According to DFT-PBEsol, Ba$_2$ReH$_7$ (Cm) (remark: without LO-TO splitting) has a highest-frequency Γ mode without LO–TO splitting of 2001 cm-1.